* zinc-blende GaAs (F-43m), (110) surface, 12.2 Å film: DFT-PBE electron affinity 4.04 eV [expt.: electron affinity 4.07 eV (single crystal, (110) face, photoelectric threshold minus gap)]
* AlBN2(010) surface (#8), 6.8 Å thin film: DFT-PBEsol electron affinity 2.72 eV